DFT results

As measured, Lu2 O3 (Ia-3) has a band gap of 5.8 eV (cubic). Within DFT (r2SCAN), Lu2 O3 (Ia-3, No. 206) is found to have a calculated minimum direct band gap of 4.10 eV.

A Si-site vacancy in Bi1 Se3 Si1 (R-3, No. 148) (at the allowed chemical potentials that minimize its formation energy) was studied in r2SCAN+rVV10 with HSE06 band edges (remark: further charges may be stable), where its ΔEf(q = -2) with the Fermi energy at the VBM equals 1.83 eV, its ΔEf(q = -3) with the Fermi energy at the VBM equals 3.44 eV and its ΔEf(q = -4) with the Fermi energy at the VBM equals 5.18 eV.

Within r2SCAN with HSE06 band edges, a H interstitial in stillwellite-type BaBPO5 (at the allowed chemical potentials that minimize its formation energy) is found to have a formation energy ΔEf with the Fermi level at the center of the bandgap of 2.01 eV.

a (100)-oriented barite-type BaSeO4 surface (O-terminated, with Ba beneath) was studied in DFT (r2SCAN), where its E − E_VBM of occupied surface states equals 0.27 eV and its average surface stress (fxx + fyy)/2 (positive in tension) equals 0.2 N/m.